{"compound": "amorphous In-Ga oxide (In:Ga = 1:5)", "system": "O atom (bonded to 1 In and 2 Ga; 2.61 Å from the defect) at an O vacancy holding one H (charge +1; as H on metal; the missing O was bonded to 1 In and 2 Ga; nearest metals Ga at 1.7 Å, Ga at 1.8 Å, In at 2.6 Å, Ga at 3.3 Å and In at 3.7 Å)", "method": "LAK on r2SCAN geometries", "remark": "such values missed their lab check; a learned potential made the glass", "¹⁷O quadrupolar coupling constant C_Q [MHz]": 5.75}
{"compound": "amorphous In-Ga-Zn oxide (In:Ga:Zn = 3:2:1)", "system": "O atom (bonded to 3 In and 1 Ga; 3.97 Å from the defect) at interstitial H (charge -1; as a hydroxyl; nearest metals Ga at 2.3 Å, Zn at 2.6 Å, In at 2.7 Å, Ga at 2.7 Å and Ga at 3.0 Å)", "method": "LAK on r2SCAN geometries", "remark": "such values missed their lab check; a learned potential made the glass; it may ionize in a larger cell; metals trap two of the electrons, and in HSE06 such forms are almost never as stable as charge +1", "¹⁷O quadrupolar coupling constant C_Q [MHz]": 2.74}
{"compound": "InGaZnO₄ (amorphous, quench rate = 3 K/ps)", "system": "O atom (bonded to 1 In, 1 Ga and 2 Zn; 2.82 Å from the defect) (the higher in coupling of 2 such) at an O vacancy with one H 3.7 Å away (charge -1; as H on metal; the missing O was bonded to 1 In, 1 Ga and 2 Zn; the metals nearest to the vacant site are Ga at 1.2 Å, Ga at 1.7 Å, Ga at 2.8 Å, Zn at 3.0 Å and In at 3.3 Å)", "method": "LAK on r2SCAN geometries", "remark": "such values missed their lab check; a learned potential made the glass; it may ionize in a larger cell; metals trap two of the electrons, and in HSE06 such forms are almost never as stable as charge +1", "¹⁷O quadrupolar coupling constant C_Q [MHz]": 3.45}
{"compound": "amorphous In-Zn-O with In:Zn = 1:2", "system": "O atom (neighbours Zn at 1.94 Å (which has 4 O), Zn at 1.97 Å (4 O), Zn at 2.00 Å (4 O), In at 2.19 Å (4 O); 3.15 Å from the defect) at an O vacancy (charge 0; the missing O was bonded to 1 In and 3 Zn; nearest metals Zn at 1.6 Å, In at 1.6 Å, Zn at 2.2 Å, Zn at 2.8 Å and In at 3.3 Å)", "method": "r²SCAN", "remark": "such values missed their lab check; a learned potential made the glass; it may ionize in a larger cell", "¹⁷O quadrupolar coupling constant C_Q [MHz]": -2.72, "quadrupole asymmetry parameter η": 0.65}